Computed values

[PBEsol on HSE06 geometries] AlN (aluminium nitride), Al-site Ti next to Al-site Mg (Ti_Al–Mg_Al), charge +1, spin 1/2, about Cs symmetry, nucleus: Al with 4 N at 1.89 Å, 2.87 Å from the atom with the most spin: ²⁷Al nuclear quadrupole coupling constant (NQCC) = 1.43 MHz, Voronoi atomic spin population ρ = -0.003 electrons
[r2SCAN on HSE06 geometries] theta-aluminium oxide, Al-site vacancy next to Al-site Mg (V_Al–Mg_Al), charge -1, spin 3/2, on the Al site with 4 O at a mean 1.77 Å and the Al site with 6 O at a mean 1.93 Å, about Cs symmetry, nucleus: Al with 6 O at 1.85 to 1.95 Å, part of the defect, 3.6 Å from the atom with the most spin (remark: the ground state is unsure): ²⁷Al nuclear quadrupole coupling constant (NQCC) = 3.09 MHz, Voronoi atomic spin population ρ = -0.002 electrons